CoGe2NiZr2 (Pmc2_1, No. 26) by DFT-PBEsol -> density of states within about 0.4 eV of the Fermi level 0.683 states/eV per atom
Hf2S5Sn2Te3 (Cm, No. 8) by HSE12s -> density of states within about 0.4 eV of the Fermi level 0.139 states/eV per atom